Calculated properties

We ran vdW-DF-cx on Au₃CuIn (Pmmn) (remark: doubtful: it includes the strain energy of another functional's geometry) and found that its energy of formation is 0.0 eV/atom.

We ran N12 on neutral v_Ti in full-Heusler TiMn₂Al (32 atoms/cell) (remark: doubtful) and found that its density of states within about 0.4 eV of the Fermi level is 0.853 states/eV per atom, its spin polarisation near the Fermi level is -57.92 %, its net spin moment of the cell is 26.37 μB and its largest spin moment on one atom is 2.190 μB.

We ran hybrid DFT (HSE06) on the (100) surface of Zr3N2 (Immm) (9.8 Å film) and found that its calculated band gap is 0.0 eV.

We ran PET-MAD-S 1.6 (machine-learned potential) on Cs₂PbF₆ (P3̄m1) and found that its lowest optical phonon at the zone centre (negative if imaginary) is 60.06 cm⁻¹.

We ran DFT-PBEsol on a (101̄0) slab of MgAgCl₃ (P3̄1m) (22.7-Å-thick slab) and found that its electron affinity is 4.0 eV.

We ran PBEsol+DMFT on Zn substituting for Mn in L12 MnNi3 (Pm-3m) (1 in 8) and found that its largest lasting moment of a d shell in the paramagnet is 3.431 μB and its largest instantaneous moment of a d shell is 3.617 μB.

When neutral v_O (2-fold site) in NaFeGe₂O₆ (C2/c) (40 atoms/cell) is calculated with DD-r2SCANH (remark: not the ground state), the calculated widest gap near the Fermi level is 3.293 eV, the calculated gap between filled and empty levels is 3.293 eV, the net spin moment of the cell is 20 μB and the largest spin moment on one atom is 4.225 μB.

We ran OFR2 on a neutral Ti-on-Ta antisite (site 2 of 2) in Ta3Nb2TiC6 (P-1) (24-atom cell, from the pure elements) (remark: doubtful: it includes the strain energy of another functional's geometry) and found that its defect formation energy is -0.8 eV.

When A15 Ta₃Au is calculated with r2SCAN+SOC, the density of states within about 0.4 eV of the Fermi level is 1.028 states/eV per atom.

When a (010) slab of V₄Cr₃ (Cm) (7.2-Å-thick slab) is calculated with hybrid DFT (HSE06), the density of states within about 0.2 eV of the Fermi level is 0.671 states/eV per atom.

When a (100) slab of InGa₂Al₃P₆ (C2) (17.6-Å-thick slab) is calculated with DFT-PBEsol, the surface energy is 0.9 J/m2.

When V₃Mo₂Ru (Cmmm) is calculated with DFT-PBEsol (remark: without LO-TO splitting), the top optical phonon is 328 cm-1.

We ran DFT (r2SCAN) on In₂AlGa₅As₆Sb₂ (P3m1) (dopants far apart) and found that its interaction energy of the pair (negative for attraction) is -0.237 eV.

We ran DFT (LDA) on MgTe (magnesium telluride) (Cmc2₁) and found that its bulk modulus is 40 GPa.

We ran DFT-PBEsol on neutral v_Ga in Ga₄As₃Sb (I4̄2m) (40-atom cell, μ_i = μ_i(pure element)) and found that its defect formation energy is 2.7 eV.

We ran DFT (r2SCAN) on Ti₂Ag₃ (I4/mmm) and found that its lattice constant a is 3.400 Å, its lattice constant c is 14.86 Å, its density is 8.108 g/cm³, its mean distance to the nearest neighbour is 2.825 Å and its mean distance from Ag to its 14 nearest neighbours is 3.011 Å.

When a neutral K vacancy in KAuS3 (C2/c) (30-atom cell) is calculated with hybrid DFT (HSE06), the calculated widest gap near the Fermi level is 2.311 eV and the calculated gap between filled and empty levels is 0.000 eV.

We ran DFT-PBEsol on a (100) slab of SrSnS₂F (P4/nmm) (7.8-Å-thick slab) and found that its calculated band gap is 0.9 eV.

When a neutral vanadium-on-Mn antisite in V₆MnRu (Amm2) (32 atoms/cell) is calculated with DFT-PBEsol, the density of states within about 0.4 eV of the Fermi level is 0.933 states/eV per atom.

We ran DFT (r2SCAN) on a neutral Mn vacancy in MnSe2O5 (C2/c) (32-atom cell, from the pure elements) (remark: doubtful: two programs disagree under PBEsol) and found that its defect formation energy is 4.2 eV.

When Sr2IrPtSi2 (P-4m2) is calculated with DFT (LDA), the density of states within about 0.4 eV of the Fermi level is 0.427 states/eV per atom.

We ran TM on Sc4Sn3 (I-43d) (remark: doubtful: the average over energy may be far from the value at the Fermi level itself, and can even change the other way) and found that its density of states within about 0.4 eV of the Fermi level is 0.654 states/eV per atom.

We ran PBEsol+DMFT on the (010) surface of ScFeCo2Sb2 (Pmn21) (8.2 Å film) and found that its largest lasting moment of a d shell in the paramagnet is 2.411 μB and its largest instantaneous moment of a d shell is 2.672 μB.

We ran DFT-PBEsol on Cl_C in TaMo₃C₂N₂ (P6̄m2) (1 out of 8) and found that its density of states within about 0.4 eV of the Fermi level is 0.298 states/eV per atom.